Task: estimate the hybrid DFT (HSE06) result for Te_{As} (site 3 of 4) in As₇GaIn₆ in No. 1 (1 in 14).
Answer: calculated largest gap near E_F 0.275 eV and calculated energy gap between occupied and unoccupied states 0.000 eV